{"compound": "PbZnSSe", "space_group": "P-6m2", "method": "rev-vdW-DF2", "heat of formation [eV per atom]": -0.46}
{"compound": "manganese chloride", "space_group": "#166", "system": "same cell size and shape as CoCl₂", "method": "DFT-HSE06", "calculated band gap E_g [eV]": 4.15}